Calculated properties

compound & symmetry & case & functional & result \\
\hline
Ga$_{4}$NAs$_{2}$Sb & Pmm2 & - & GGA-PBEsol & volumetric mass density 5.729 g/cm^3; average nearest-neighbor distance 2.232 Å; unit-cell edge length a 3.854 Å; b-axis lattice constant 7.873 Å; cell parameter along the c axis 5.392 Å; average distance from the N site to its 4 nearest neighbors 2.061 Å \\
Bi$_{6}$Te$_{5}$Se & P3m1 & under biaxial strain of -2% in the (0001) plane & PBE+D3(BJ) & V/N 32.3 Å³ per atom \\